Crystal, Symmetry, Case, Theory, Remark, Result
Ga3 In3 Se1 Te5, "Cm, monoclinic", "2D form, 2L", r²SCAN+D4, doubtful, E_vac − E_CBM 3.66 eV
Cd1 Rb1 Se2 Tl1, "C2/m, monoclinic", -, PBEsol+D3(BJ), -, electron effective mass 0.59 m₀
C1 Mo2 N1 Ta2, "P-3m1, trigonal", "O dopant on a C site, 1 out of 4", HSE06, -, DOS near EF (about ±0.4 eV) 0.480 states/eV per atom
Mg2Cd2ZnS3Se2, Cm, -, vdW-DF3-opt1, doubtful: it includes the strain energy of another functional's geometry, E_f -0.98 eV atom⁻¹
Ga12 Pd1 Y4, "Im-3m, cubic", -, HSE06, doubtful, DOS near EF (about ±0.4 eV) 0.201 states/eV per atom
rutile ruthenium(IV) oxide, -, -, PBEsol, -, DOS near EF (about ±0.4 eV) 0.686 states/eV per atom
Nb2 S10 Ta1 V1, "Pm, monoclinic", -, B1WC, doubtful: it includes the strain energy of another functional's geometry, mixing enthalpy with respect to Pm Nb3VS10 and Pm Ta3VS10 0.068 meV atom⁻¹
Ag2 Br2 Cl3 Cs3(100) surface, "I4/mmm, tetragonal", 5.1 Å slab, PBEsol, -, ionisation energy 5.35 eV